We ran transition-state theory on rev-vdW-DF2//r²SCAN+rVV10 on Mo(CO)6 adsorbed on a full inhibitor layer of butanoic acid (bound by nPrCOOH → C4H7O2* + ½ H2; 5.6 per nm²), less one molecule per cell, on bare TiN(100) (1.78 nm² cell, gas at 10 Pa) (remark: not checked against measurements; with estimated vibrations) and found that its log10 of the equilibrium fractional coverage by the intact molecule, ignoring reactions (250 °C) is -10.3.
We ran transition-state theory on r²SCAN+rVV10 on the reaction [CH3O3S]* + Ru(tmm)(CO)3 → [CH3O3S]Ru(tmm)(CO)2* + CO (Ru(tmm)(CO)3 = tricarbonyl(trimethylenemethane)ruthenium) at a full inhibitor layer of methanesulfonic acid (bound by MeSO3H → CH3SO3* + ½ H2; 5.4 per nm²) on Cu(111) (clean surface) (A = 1.48 nm², P = 10 Pa) (remark: not checked against measurements; an unconfirmed saddle; the reference layer relaxed to a lower form; with estimated vibrations) and found that its log10 of the net rate per site in s⁻¹, ignoring competing reactions (150 °C) is -18.8, its log10 of the net rate per site in s⁻¹, ignoring competing reactions (250 °C) is -15.5 and its log10 of the net rate per site in s⁻¹, ignoring competing reactions (350 °C) is -13.1.
We ran transition-state theory on r²SCAN+rVV10 on the reaction HfI4 → HfI4* (between the inhibitors) at a full inhibitor layer of pyridine (bound by pyridine → C5H4N* + ½ H2; 4.7 per nm²), less one molecule per cell, on W(110) (clean surface) (A = 1.48 nm², P = 10 Pa) (remark: not checked against measurements; from a constrained structure, not a true saddle; the inhibitors move aside, over an unknown barrier; the top may be a constrained point on the way into the layer; with estimated vibrations) and found that its log10 of the prefactor of the reaction from the adsorbed state in s⁻¹ (250 °C) is 13.1.
We ran r²SCAN+rVV10 on bis(N,N'-diisopropylacetamidinato)manganese adsorbed on methylated amorphous SiO2 (a model of SiOCH), with 2.8 Si-CH3 and 1.4 OH per nm² (1.45 nm² cell) (remark: one patch of a glass that a learned potential made; the slab may have a lower form) and found that its shortest distance from the molecule's N to the surface's H is 1.75 Å and its net Bader charge of the adsorbed molecule is 0.07 e.
When tricarbonyl(trimethylenemethane)ruthenium adsorbed on a full inhibitor layer of 1-hexene (bound by BuCHCH2 → C6H11* + ½ H2; 4.4 per nm²) on Ru(0001) (clean surface) (lateral cell area: 1.57 nm²) is calculated with transition-state theory on optB88-vdW//r²SCAN+rVV10 (remark: not checked against measurements; with estimated vibrations), the log10 of the rate constant of molecular desorption in s⁻¹ (150 °C) is 10.2, the log10 of the rate constant of molecular desorption in s⁻¹ (250 °C) is 11.6 and the log10 of the rate constant of molecular desorption in s⁻¹ (350 °C) is 12.6.
When MoO2Cl2 adsorbed on a full inhibitor layer of (dimethylamino)trimethylsilane (bound by SiMe3(NMe2) + H* → SiC3H9* + C2H7N; 3.1 per nm²) on hydroxylated m-HfO2(-111) (2.3 terminal OH/nm², 2.3 bridging OH/nm²) (A = 1.31 nm², P = 10 Pa) is calculated with transition-state theory on optB88-vdW//r²SCAN+rVV10 (remark: not checked against measurements; with estimated vibrations), the log10 of the equilibrium fractional coverage by the intact molecule, ignoring reactions (400 °C) is -9.9.
We ran r²SCAN+rVV10 on the reaction Mo(cht)(CO)2* + H2 → Mo(cht)(CO)2(H2) (which leaves the surface) on β-Si3N4(0001) with 6.0 OH and 6.0 NH per nm², carrying the product of Mo(cht)(CO)3 → Mo(cht)(CO)2* + CO (lateral cell area: 1.50 nm²) (remark: the precursor's own reaction is doubtful; the slab has a lower form) and found that its Bader charge of the reacting O atom at the transition state is -1.49 e and its Bader charge of the reacting Mo atom at the transition state is 1.39 e.
When the reaction MoF6 → MoF4* + F* + F* at a full inhibitor layer of butanethiol (bound by BuSH → C4H9S* + ½ H2; 5.9 per nm²) on Mo(110) (clean surface) (lateral cell area: 1.54 nm²) is calculated with r²SCAN+rVV10 (remark: the inhibitors move aside, over an unknown barrier), the Bader charge of the reacting F atom at the transition state is -0.69 e.